DFT results

compound	system	functional	remark	result
GeH₄ on the unpassivated (111) face of bixbyite-phase In₂O₃	molecularly adsorbed at 0.56 per nm²	r2SCAN+rVV10	at best metastable, as a reacted form is lower in r2SCAN+rVV10	surface deformation energy 0.01 eV; adsorbate distortion energy 0.00 eV; interaction energy between the deformed adsorbate and the deformed surface -0.48 eV; Ec^nl contribution to E_ads -0.21 eV; ZPE change on adsorption 0.03 eV; highest harmonic ν̃ of the adsorbate 2193 cm-1
atomic O adsorbed on Si0.5Ge0.5(100)-(2×1), with one H on each dimer atom	0.82/nm² coverage	r2SCAN+rVV10	one random arrangement of the alloy; a bond of the surface opens	surface deformation energy 1.17 eV; interaction energy between the deformed adsorbate and the deformed surface -7.60 eV; Ec^nl contribution to E_ads -0.06 eV; ZPE change on adsorption 0.09 eV; highest harmonic ν̃ of the adsorbate 985 cm-1
benzotriazole adsorbed on bare RuO2(110)	molecularly adsorbed at 0.85 per nm²	r2SCAN+rVV10	the slab's magnetism is unchecked; the slab's magnetism is probably much exaggerated; at best metastable, as a reacted form is lower in r2SCAN+rVV10	surface deformation energy 0.80 eV; adsorbate distortion energy 0.08 eV; interaction energy between the deformed adsorbate and the deformed surface -3.12 eV; Ec^nl contribution to E_ads -0.55 eV
HfCl4 adsorbed on TiN(111), with a full layer of O in the places of the next N	coverage 1.08 per nm², intact	r2SCAN+rVV10	an idealized termination; at best metastable, as a reacted form is lower in r2SCAN+rVV10	surface deformation energy 0.01 eV; adsorbate distortion energy 0.01 eV; interaction energy between the deformed adsorbate and the deformed surface -0.51 eV; Ec^nl contribution to E_ads -0.38 eV; ZPE change on adsorption 0.01 eV; highest harmonic ν̃ of the adsorbate 399 cm-1
HNEt2 adsorbed on bare Co(0001)	molecularly adsorbed at 1.19 per nm²	r2SCAN+rVV10	-	surface deformation energy 0.16 eV; adsorbate distortion energy 0.14 eV; interaction energy between the deformed adsorbate and the deformed surface -1.57 eV; Ec^nl contribution to E_ads -0.48 eV
SiCl4 adsorbed on AlN(10-10), with one OH on each top Al and one H on each top N	coverage 1.08 per nm², intact	r2SCAN+rVV10	the surface is metastable, as it has a lower form; at best metastable, as a reacted form is lower in r2SCAN+rVV10	surface deformation energy 1.13 eV; adsorbate distortion energy 3.12 eV; interaction energy between the deformed adsorbate and the deformed surface -4.87 eV; Ec^nl contribution to E_ads -0.49 eV; ZPE change on adsorption 0.02 eV; highest harmonic ν̃ of the adsorbate 494 cm-1
NH₃ adsorbate on chlorinated P2_1/c HfO₂(1̄11), 2.3 terminal and 6.9 bridging Cl nm⁻²	molecularly adsorbed at 0.76 per nm²	r2SCAN+rVV10	-	surface deformation energy 0.70 eV; adsorbate distortion energy 0.00 eV; interaction energy between the deformed adsorbate and the deformed surface -1.37 eV; Ec^nl contribution to E_ads -0.17 eV; ZPE change on adsorption 0.15 eV; highest harmonic ν̃ of the adsorbate 3552 cm-1
H₂S on C-type (bixbyite) Y₂O₃(111) after fluorination to 9.3 F per square nanometre	molecularly adsorbed at 0.52 per nm²	r2SCAN+rVV10	one of several forms of this termination; at best metastable, as a reacted form is lower in r2SCAN+rVV10	surface deformation energy 0.06 eV; adsorbate distortion energy 0.00 eV; interaction energy between the deformed adsorbate and the deformed surface -0.60 eV; Ec^nl contribution to E_ads -0.13 eV; ZPE change on adsorption 0.07 eV; highest harmonic ν̃ of the adsorbate 2696 cm-1
AlMe2(OiPr) adsorbed on Si(100)-(2×1), with one F on each dimer atom	molecularly adsorbed at 0.85 per nm²	r2SCAN+rVV10	at best metastable, as a reacted form is lower in r2SCAN+rVV10	surface deformation energy 2.19 eV; adsorbate distortion energy 1.19 eV; interaction energy between the deformed adsorbate and the deformed surface -4.66 eV; Ec^nl contribution to E_ads -0.53 eV
SiMe3(OMe) adsorbed on bare CoSi2(111), ending in a Si-Co-Si trilayer	molecularly adsorbed at 0.91 per nm²	r2SCAN+rVV10	-	surface deformation energy 0.07 eV; adsorbate distortion energy 0.32 eV; interaction energy between the deformed adsorbate and the deformed surface -1.12 eV; Ec^nl contribution to E_ads -0.47 eV
SiH(NMe2)3 adsorbed on Ge(100)-(2×1), with one H on each dimer atom	molecularly adsorbed at 0.78 per nm²	r2SCAN+rVV10	-	surface deformation energy 0.01 eV; adsorbate distortion energy 0.03 eV; interaction energy between the deformed adsorbate and the deformed surface -0.65 eV; Ec^nl contribution to E_ads -0.51 eV
AlMe2(OiPr) adsorbed on bare Pt(111)	molecularly adsorbed at 0.94 per nm²	r2SCAN+rVV10	partly dissociated, with a bond stretched by over 18%	surface deformation energy 0.45 eV; adsorbate distortion energy 4.30 eV; interaction energy between the deformed adsorbate and the deformed surface -7.79 eV; Ec^nl contribution to E_ads -0.75 eV
SiMe2Cl2 adsorbed on a free monolayer of MoS2	molecularly adsorbed at 0.72 per nm²	r2SCAN+rVV10	-	surface deformation energy 0.00 eV; adsorbate distortion energy 0.00 eV; interaction energy between the deformed adsorbate and the deformed surface -0.38 eV; Ec^nl contribution to E_ads -0.30 eV
ZnCl₂ on the clean wurtzite ZnO(101̄0) surface	molecularly adsorbed at 0.75 per nm²	r2SCAN+rVV10	-	surface deformation energy 1.08 eV; adsorbate distortion energy 0.81 eV; interaction energy between the deformed adsorbate and the deformed surface -4.83 eV; Ec^nl contribution to E_ads -0.36 eV; ZPE change on adsorption 0.02 eV; highest harmonic ν̃ of the adsorbate 329 cm-1
SiH2Cl2 adsorbed on GaN(0001), with OH on three in four of the top Ga atoms and H2O on the rest	coverage 0.95 per nm², intact	r2SCAN+rVV10	the slab has an unscreened polarization field; the surface is metastable, as it has a lower form; at best metastable, as a reacted form is lower in r2SCAN+rVV10; a bond of the surface opens	surface deformation energy 1.53 eV; adsorbate distortion energy 2.12 eV; interaction energy between the deformed adsorbate and the deformed surface -4.34 eV; Ec^nl contribution to E_ads -0.42 eV; ZPE change on adsorption 0.08 eV; highest harmonic ν̃ of the adsorbate 2221 cm-1
SiHMe3 adsorbed on amorphous InGaZnO4 with 6.9 OH per nm²	molecularly adsorbed at 0.86 per nm²	r2SCAN+rVV10	one small patch, and a learned potential made the glass; the surface is metastable, as it has a lower form	surface deformation energy 0.03 eV; adsorbate distortion energy 0.01 eV; interaction energy between the deformed adsorbate and the deformed surface -0.63 eV; Ec^nl contribution to E_ads -0.29 eV